Simulation summary

## Sc₂SeS₂ (space group C2/m, No. 12)
r²SCAN+D4 results
total magnetic moment per atom: 0.0 Bohr magnetons per atom

## NbFeP (space group Pnma)
r2SCAN meta-GGA results
total magnetic moment per atom: 0.0 Bohr magnetons per atom

## Rh₇Ga₈ intermetallic (space group R3̄m, No. 166)
r2SCAN meta-GGA results
total magnetic moment per atom: 0.0 Bohr magnetons per atom

## platinum boride (Pt₃B) (space group C2/m, No. 12)
r2SCAN meta-GGA results
total magnetic moment per atom: 0.0 Bohr magnetons per atom

## Ce(TeO₃)₂ (space group P2₁/c, No. 14)
r2SCAN meta-GGA results
total magnetic moment per atom: 0.0 Bohr magnetons per atom

## NaReN2 (space group P-6m2)
r2SCAN meta-GGA results
total magnetic moment per atom: 0.0 Bohr magnetons per atom

## lithium cobalt arsenide (LiCoAs) (space group P4/nmm, No. 129)
r²SCAN+rVV10 results
total magnetic moment per atom: 0.0 Bohr magnetons per atom

## barium indium iodide (BaIn₃I₅) (space group Cmcm, No. 63)
r²SCAN+rVV10 results
total magnetic moment per atom: 0.0 Bohr magnetons per atom